Calculated properties

We ran HSE06 ΔSCF on r2SCAN+rVV10 geometries on an F atom (in FXe; bonded to Xe) of reacted XeF2 (split into FHOXe (with OH from the slab, with no bond to the surface) and F (on Si)) on α-cristobalite SiO2(101) with 4.9 single silanols per nm² (coverage 0.61 per nm²) (remark: not checked against measurements; other products may be lower) and found that its chemical shift ΔEb of the fluorine 1s binding energy relative to fluorine bonded to xenon in XeF2 vapour is -1.73 eV.